With PBEsol, we obtain for rhombohedral dicalcium nitride in No. 166 (wavelength: 1550, thickness: 10) a contrast of the reflectance between polarisations at 1550 nm of 71 points.